Computed values

We ran r2SCAN meta-GGA on germanium-doped AlP (F-43m) with a dopant concentration of 3.8×10²⁰ atoms/cm³ (1.56% of the phosphorus replaced) (neutral impurities periodically arranged on sites of 3m symmetry, undoped crystal's r2SCAN cell dimensions, no spin-orbit interaction) (remark: not checked against measurements; another form is close in energy, and other methods may prefer it) and found that its dopant-induced CB edge shift (host-core reference) is 0.011 eV, its unfolded spectral weight of the conduction band minimum is 100 %, its Ge contribution to the conduction band minimum is 0.6 % and its conduction band edge spin splitting (minority minus majority) is 0.004 eV.

We ran r2SCAN meta-GGA on magnesium-doped SiGe (F-43m) with a dopant concentration of 7.3×10²⁰ atoms/cm³ (3.12% of the germanium replaced) (chemically ordered alloy, periodic neutral impurities, r2SCAN lattice of the undoped host, spin-orbit coupling neglected) (remark: not checked against measurements; its carriers are neither clearly free nor bound) and found that its dopant-induced CB edge shift (host-core reference) is 0.071 eV, its unfolded spectral weight of the conduction band minimum is 96 %, its Mg contribution to the conduction band minimum is 0.3 % and its conduction band edge spin splitting (minority minus majority) is 0.013 eV.

We ran LAK on r2SCAN geometries on diamond-cubic Si (Fd-3m) with 3.12% of its atoms replaced by V (1.5×10²¹ cm⁻³) (periodic charge-neutral doping, pristine r2SCAN lattice constants, SOC not included) (remark: not checked against measurements; its carriers are neither clearly free nor bound) and found that its dopant-induced CB edge shift (host-core reference) is 0.089 eV, its unfolded spectral weight of the conduction band minimum is 60 %, its V contribution to the conduction band minimum is 22 % and its conduction band edge spin splitting (minority minus majority) is -0.033 eV.